{"formula": "reaction TiCp2* + H* → Ti(Cp)* + CpH* on Si-terminated C54-TiSi2(111)", "xc": "harmonic transition-state theory on r2SCAN+rVV10//rev-vdW-DF2", "remark": "the same calculation in rev-vdW-DF2 missed its lab check on barriers; the saddle is only one stage's, and another may be higher; DFT didn't follow the whole path", "log10 k_fwd (s⁻¹ per site, unit coverages) at 200 °C": -7.4, "log10 k_fwd (s⁻¹ per site, unit coverages) at 300 °C": -4.0, "log10 k_fwd (s⁻¹ per site, unit coverages) at 400 °C": -1.7, "log10 of the backward rate constant in site⁻¹ s⁻¹ at 300 °C and unit coverages": -6.1}
{"formula": "SiO2/GaN (polar faces)", "case": "Ga atom (bonded to 4 N at 1.90 to 1.93 Å; 1.9 Å from the defect's centre; 1.5 Å into the GaN from the interface at the N face (000-1) of GaN) at an N dangling bond (backed by three Ga) (charge 0; spin moment 1 μB; 1.0 Å into the GaN from the interface at the N face (000-1) of GaN) in a stack", "xc": "HSE06 ΔSCF", "remark": "atoms' shifts narrowly missed their lab check; one small model of the interface; the mean of any spin-split line", "Ga 2p core-level shift relative to the same atom in the defect-free structure [eV]": -0.05}
{"formula": "two-atom system of uncharged N and Bi in free space", "case": "lowest state identified, atoms colliding head-on, vs. initial relative kinetic energy", "xc": "scalar-relativistic r2SCAN", "remark": "not checked against measurements", "distance of closest approach at 1000 eV [angstrom]": 0.4918, "distance of closest approach at 3000 eV [angstrom]": 0.3273}
{"formula": "Pb-doped orthorhombic Pbcn HfO2 with 3.12% of cation sites doped and charge-compensating O vacancies on 1.56% of O sites", "case": "no applied stress, one SQS realization with cell contents Hf31PbO63", "xc": "LDA", "remark": "not checked against measurements", "calculated electronic band gap (counting any defect levels) [eV]": 3.5}
{"formula": "a-Ta2O5 slab with 4.7 surface OH per nm²", "case": "reaction O-H* + Ru(EtCp)2 → O-Ru(EtCp)* + EtCpH (Ru(EtCp)2 = bis(ethylcyclopentadienyl)ruthenium) at a full inhibitor layer of trimethoxy(propyl)silane (bound by Si(nPr)(OMe)3 + H* → SiC5H13O2* + CH4O; 1.6 per nm²), less one molecule per cell,, 10 Pa gas pressure, 1.27 nm² cell", "xc": "transition-state theory on r2SCAN+rVV10", "remark": "not checked against measurements; from a constrained structure, not a true saddle; one patch of a glass that a learned potential made; the product can fall back, so it assumes a further step that takes 1 s; the slab has a lower form; with estimated vibrations", "log10 of the net turnover frequency in s⁻¹ at 150 °C, neglecting competing reactions": -10.3, "log10 of the net turnover frequency in s⁻¹ at 250 °C, neglecting competing reactions": -9.9, "log10 of the net turnover frequency in s⁻¹ at 350 °C, neglecting competing reactions": -7.7}
{"formula": "pristine Co(0001)", "case": "ordered monolayer of the thiol C12H23F3S (R-SH → RS* + ½ H2, R = 12,12,12-trifluorododecyl), coverage 3.81 molecules nm⁻², 1 per surface cell", "xc": "rev-vdW-DF2", "remark": "this kind of calculation missed its lab check; such tilts were far too large", "tail tilt angle θ from the surface normal [degrees]": 47}
{"formula": "diamond cubic silicon", "case": "F_Si, growth conditions chosen to minimise the dopant's formation energy, chemical potentials of -4.24 eV (F) and 0 eV (Si) referenced to the elements", "xc": "r2SCAN with HSE06 band edges", "remark": "not checked against measurements", "defect formation energy ΔHD,q (q = +1, EF = EV) [eV]": 3.58, "defect formation energy ΔHD,q (q = 0, EF = EV) [eV]": 4.07, "defect formation energy ΔHD,q (q = -1, EF = EV) [eV]": 5.08, "defect formation energy ΔHD,q (q = -2, EF = EV) [eV]": 6.52, "formation energy with the Fermi level at midgap [eV]": 4.07}
{"formula": "bare Mo(110)", "case": "C atom (bonded to H and 2 C, and to Mo of the surface; one of 2 alike) of intact adsorbed Pt(MeCp)Me3, coverage 0.89 per nm²", "xc": "r2SCAN+rVV10", "remark": "partly dissociated, with a bond stretched by over 18%", "C-H bond distance [angstrom]": 1.09, "shortest C-C bond distance [angstrom]": 1.42, "d_max(C–C) [angstrom]": 1.46, "bond length between adsorbate C and surface Mo [angstrom]": 2.36, "height above the topmost non-hydrogen atom of the adsorbate-free surface [angstrom]": 2.4}
{"formula": "amorphous In-Ga-Zn-O (In:Ga:Zn = 2:2:1)", "case": "O atom (bonded to 1 In and 2 Ga; to 2 In and 2 Ga without the defect; 3.77 Å from the defect) at interstitial H (charge +1; as a hydroxyl; nearest metals Ga at 2.3 Å, Zn at 2.6 Å, Ga at 2.9 Å, In at 3.1 Å and Ga at 3.2 Å)", "xc": "HSE06 on r2SCAN geometries", "remark": "such values missed their lab check; a learned potential made the glass; includes a lasting rearrangement of the glass", "¹⁷O quadrupole coupling constant (C_Q) [MHz]": 4.30}
{"formula": "clean Si0.5Ge0.5(001)-(2×1) with ain-plane = a_Si (ε = −2.0%)", "case": "reaction SiH4(g) → SiH3* + H* (dissociative adsorption; SiH3 goes to the Si atom and H to the Ge atom) at the two atoms of one dimer (bare Si and bare Ge), 2.36 nm² surface cell", "xc": "RPBE//r2SCAN+rVV10", "remark": "not checked against measurements; one random arrangement of the alloy", "reactant adsorption energy (negative if bound) [eV]": 0.23, "energy of the product relative to the separated reactants [eV]": -1.22}
{"formula": "3C-silicon carbide", "sg": "F-43m, cubic", "case": "Sb_Si, charge +1, defect conc. 1E20 cm-3, w/o free-carrier scattering", "xc": "HSE06 (partly with r2SCAN force constants) + T-matrix and Boltzmann transport", "remark": "the same calculation in r2SCAN missed its lab check on dopants that give free carriers; may not be converged in the phonon mesh; from a small supercell, whose images affect the defect strongly", "LTC at 300 K with the defect modelled solely by its mass difference ΔM [W/(m·K)]": 212}
{"formula": "MoN (molybdenum mononitride)", "sg": "Pnma, orthorhombic", "case": "H_i, other low-energy H position, 3 Mo + 4 N coordination, distance to nearest ideal Mo site 1.73 Å", "xc": "r2SCAN", "QTAIM atomic charge q(H) [e]": -0.18, "Bader atomic volume of hydrogen [Å^3]": 2.5}
{"formula": "enargite-type Cu3SbS4", "case": "r2SCAN-relaxed structure, c < b < a", "xc": "PBEsol", "remark": "its Fermi surface is small, so slight doping could change this greatly; it has a gap, or nearly one, in some functional, so may be no metal", "Sharvin conductance per unit area through the (111) plane [×10¹⁵ S/m²]": 0.0295}
{"formula": "amorphous In-Ga-Zn-O (In:Ga:Zn = 5:1:6)", "case": "O atom (bonded to 2 In and 1 Zn; to 2 In and 2 Zn without the defect; 3.36 Å from the defect) at an O vacancy (charge 0; the missing O was bonded to 1 In and 3 Zn; nearest metals In at 1.5 Å, Zn at 1.5 Å, Zn at 2.4 Å, Zn at 2.9 Å and In at 3.5 Å)", "xc": "LAK on r2SCAN geometries", "remark": "such values missed their lab check; a learned potential made the glass; it may ionize in a larger cell", "¹⁷O quadrupole coupling constant (C_Q) [MHz]": 2.76}
{"formula": "the reaction C2H4* + O* → CH2CH* + OH* on Pt(111)", "xc": "rev-vdW-DF2", "remark": "not checked against measurements", "surface reaction energy ΔE, each adsorbate in its own cell [eV]": 0.07}
{"formula": "O at the asymmetric 61.9° grain boundary (1 -5 5)/(-7 -1 1) (Σ17) in fluorite CoSi2", "case": "lowest arrangement found, 3.96 solute atoms per nm²", "xc": "PBEsol + Landauer transport", "remark": "the same calculation in r2SCAN missed its lab check on pure metals' clean boundaries; the solute changed the boundary's structure; a lower structure may exist; without spin, though a magnetic state lies lower; may not be converged", "ΔRA relative to the clean boundary [fΩ m²]": -0.3, "ASR (area-specific resistance) [fΩ m²]": 2.56, "mean electron reflection probability for incidence from the (1 -5 5) grain [%]": 67.4, "mean electron reflection probability for incidence from the (-7 -1 1) grain [%]": 67.2, "area-normalised Landauer conductance, G/A [×10¹⁵ S/m²]": 0.2629}
{"formula": "the reaction Me-amd* + O* → CH3NC(CH2)NCH3* + OH* on Ru(10-11)", "case": "Me-amd: N,N'-dimethylacetamidinate", "xc": "harmonic transition-state theory on rev-vdW-DF2", "remark": "this method missed its lab check on barriers; the barrier may be too low, as DFT didn't follow the whole path", "log10 k_fwd (s⁻¹ per site, unit coverages) at 200 °C": -0.3, "log10 k_fwd (s⁻¹ per site, unit coverages) at 300 °C": 1.9, "log10 k_fwd (s⁻¹ per site, unit coverages) at 400 °C": 3.5, "log10 of the backward rate constant in site⁻¹ s⁻¹ at 300 °C and unit coverages": 5.2}
{"formula": "reaction [Sb(OH)6]⁻ + H2O2 ⇌ [Sb(HO2)(OH)5]⁻ + H2O in aqueous solution", "case": "ligand, in any protonation state: peroxide", "xc": "LC-ωPBE-D3(BJ)/SMD//B3LYP-D4 with no outer waters", "remark": "not checked against measurements, and ωB97M-V/SMD's mean absolute error on binding constants is 8.1 log units", "log_10 K (25 °C)": -0.7}
{"formula": "gas-phase reaction Hf(CH3O)3Cp + B(OH)(OSiH3)2 → Hf(OB(OSiH3)2)(CH3O)2Cp + CH3OH", "case": "second reactant: a molecular model of boron's hydroxyl; surface modeled: silica", "xc": "ωB97X-D3(BJ)", "ΔS‡(298 K, 1 bar) relative to separated reactants on the singlet surface [J/(mol K)]": -232.1, "zero-point energy correction to the activation enthalpy from separated reactants (singlet pathway) [kJ/mol]": -2.4}
{"formula": "In-terminated InAs(001) capped with Al2O3", "case": "O atom (bonded to 1 Al at 1.76 Å and 2 In at 2.10 to 2.23 Å; 0.1 Å into the amorphous Al2O3 from the interface) in a stack", "xc": "PBEsol ΔSCF on HSE06 geometries", "remark": "atoms' shifts narrowly missed their lab check; one small model of the interface", "O 1s binding energy shift relative to the average inside the amorphous Al2O3 [eV]": -0.92, "initial-state contribution to the O 1s core-level shift relative to the mean line inside the amorphous Al2O3 [eV]": 0.41, "final-state (relaxation) component of the O 1s chemical shift referenced to the mean peak position inside the amorphous Al2O3 [eV]": -1.33}
{"formula": "O-site F in amorphous In-Ga mixed oxide ([In]:[Ga] = 1:1)", "case": "O site, original bond lengths 1.83 Å (Ga), 2.09 Å (In), 2.10 Å (In), Fermi energy at the CBM, relative to ½F2 and ½O2", "xc": "HISS", "remark": "a learned potential made the glass; not checked against measurements; one site in one model; the ion has left its site, so it's more like an interstitial near a neutral vacancy", "formation energy in charge state -1 [eV]": 0.58}
{"formula": "L12 TiIr3", "sg": "Pm-3m, cubic", "case": "r²SCAN geometry", "xc": "r2SCAN + Boltzmann transport with a constant mean free path", "remark": "not checked against measurements", "orbital MR (B ⊥ I, Bλ = 100 T nm, three-axis average) [%]": 1.1, "orbital MR (B ⊥ I, Bλ = 1000 T nm, three-axis average) [%]": 33, "longitudinal Lorentz-force magnetoresistance Δρ/ρ0 (three-axis mean, B × mean free path = 100 T nm) [%]": 0.41, "longitudinal Lorentz-force magnetoresistance Δρ/ρ0 (three-axis mean, B × mean free path = 1000 T nm) [%]": 7.1}
{"formula": "CH* + O* → OH* + C* on the Rh(111) surface", "xc": "rev-vdW-DF2", "remark": "this method missed its lab check", "activation barrier with respect to the separately adsorbed reactants [eV]": 1.85}
{"formula": "aqueous conversion of [Ga(C6H6O7)(H2O)4]⁺ (octahedral, singlet, ligand bound by 1 alcohol O and 1 carboxyl O, protonated at carboxyl O ×2) to [Ga(C6H6O7)(H2O)3]⁺ (octahedral, singlet, ligand bound by 1 alcohol OH and 2 carboxyl O, protonated at carboxyl O and coordinated alcohol O)", "case": "balanced by liquid water; ligand, in any protonation state: citrate", "xc": "PBE0-D3(BJ)/SMD//B3LYP-D4 with no outer waters", "remark": "not checked against measurements", "standard ΔG at 25 °C [kJ/mol]": 0.1}